Computed values

r2SCAN+rVV10 predicts that a bilayer of PtSSe (S-Pt-Se from the bottom) on GaS sliding from AbbA BaC to AbbA CbA stacking (stacking listed bottom to top, anions in uppercase, layers strained to a common in-plane lattice constant) (remark: not checked against measurements; the shear stress is rough) has a peak interlayer shear stress (out of AbbA CbA stacking) of 425 MPa.